hexagonal ordered W0.5Mo0.5B2 [P-6m2, no. 187] | PBE (remark: doubtful: it includes the strain energy of another functional's geometry) | total energy minus that of the P-3m1 configuration in which 14% of pairs are unlike 1.441 meV atom⁻¹